Simulation summary

According to r²SCAN+rVV10, Ge2AsTe [R-3m] has a volume of 25.4 Å³ per atom.
According to the Wannier-Mott model (on r²SCAN's masses and permittivity), BaCaAsH [No. 187] has a calculated binding energy of the exciton that the optical gap counts of 0.07 eV.